LAK on r2SCAN geometries gives a Ga atom (bonded to 4 O; to 5 O without the defect; 2.52 Å from the defect) at an O vacancy holding one H (charge +1; as H on metal; the missing O was bonded to 4 Ga; nearest metals Ga at 1.9 Å, Ga at 2.2 Å, Ga at 2.3 Å, Ga at 2.5 Å and Ga at 3.3 Å) in amorphous InGaO_x (In/Ga = 1/5) (remark: such values missed their lab check; a learned potential made the glass) a NQCC C_Q for Ga-71 of -19.5 MHz.

DFT (r2SCAN) predicts that a Ga atom (bonded to 5 O; to 4 O without the defect; 3.76 Å from the defect) at an O vacancy holding two H (charge 0; as two H on metals; the missing O was bonded to 2 Ga and 1 Zn; nearest metals Ga at 1.8 Å, Ga at 2.4 Å, Zn at 2.6 Å, Ga at 3.0 Å and Ga at 3.6 Å) in In-Ga-Zn oxide (amorphous, 1:4:1 metal atomic ratio) (remark: such values missed their lab check; a learned potential made the glass; includes a lasting rearrangement of the glass) has a NQCC C_Q for Ga-71 of -8.4 MHz and an asymmetry η_Q of the quadrupole coupling tensor of 0.39.

DFT (r2SCAN) predicts that a Ga atom (bonded to 4 O; 3.78 Å from the defect) at interstitial H (charge -1; as a hydroxyl; nearest metals Ga at 2.5 Å, Ga at 2.6 Å, In at 2.9 Å, In at 3.1 Å and Ga at 3.3 Å) in amorphous InGaO_x (In/Ga = 1/2) (remark: such values missed their lab check; a learned potential made the glass; it may ionize in a larger cell; metals trap two of the electrons, and in HSE06 such forms are almost never as stable as charge +1) has a NQCC C_Q for Ga-71 of -19.6 MHz and an asymmetry η_Q of the quadrupole coupling tensor of 0.77.

LAK on r2SCAN geometries gives a Ga atom (neighbours O at 1.90, 1.92, 2.00 and 2.00 Å; H at 1.61 Å; nearest metal Ga at 2.93 Å; 1.61 Å from the defect) at an O vacancy with one H 2.1 Å away (charge -1; as H on metal; the missing O was bonded to 3 Ga; the metals nearest to the vacant site are Ga at 1.5 Å, Ga at 1.6 Å, Ga at 2.1 Å, Ga at 3.2 Å and Zn at 3.3 Å) in amorphous GaZnO_x (Ga/Zn = 5/1) (remark: such values missed their lab check; a learned potential made the glass; metals trap two of the electrons) a NQCC C_Q for Ga-71 of -22.4 MHz and an asymmetry η_Q of the quadrupole coupling tensor of 0.87.